Compound & Symmetry & System & Theory & Remark & Surface energy [J/m2] \\
\hline
(1 0 0)-oriented orthorhombic La2Cu2O5 surface & Pbam & 10.8 Å thick & rev-vdW-DF2 & doubtful: it includes the strain energy of another functional's geometry & 1.66 \\
(10-10)-oriented hexagonal SrCu3Si2 surface & P6_3/mmc & 7.0 Å thick & vdW-DF-cx & doubtful: it includes the strain energy of another functional's geometry & 1.70 \\
(0 1 0)-oriented orthorhombic LaPSe surface & Pnma & 11.6 Å thick & PET-OMAD-S (machine-learned potential) & - & 0.74 \\
(1 0 0)-oriented tetragonal CdHg4S2Se3 surface & I-4m2 & 6.4 Å thick & PET-OMat-S (machine-learned potential) & - & 0.20 \\
(11-20)-oriented rhombohedral HfTeH2 surface & R3m & 7.1 Å thick & SevenNet-l3i5 (machine-learned potential) & - & 0.44 \\
(1 1 0)-oriented tetragonal Ti2CrZn surface & P4/mmm & 10.8 Å thick & TM & doubtful: it includes the strain energy of another functional's geometry & 2.55 \\
(0 0 1)-oriented tetragonal cadmium selenide surface & P4_2/mnm & 10.8 Å thick & N12 & doubtful: it includes the strain energy of another functional's geometry & 0.24 \\
(1 1 0)-oriented tetragonal Pt3Cu2 surface & P4/m & 17.2 Å thick & GGA-PBEsol & - & 2.21 \\
(1 1 0)-oriented tetragonal Cs3Au2Br surface & P4/mmm & 8.9 Å thick & PET-OMat-S (machine-learned potential) & - & 0.12 \\
(1 0 0)-oriented tetragonal NiAgCu5 surface & I4mm & 6.6 Å thick & r²SCAN & doubtful: it includes the strain energy of another functional's geometry & 1.70 \\
(0 1 0)-oriented orthorhombic HfRhAl surface & Pnma & 8.5 Å thick & rev-vdW-DF2 & doubtful: it includes the strain energy of another functional's geometry & 2.13 \\
(11-20)-oriented rhombohedral AuSn2Sb surface & R-3m & 6.3 Å thick & GGA-PBEsol & - & 0.63 \\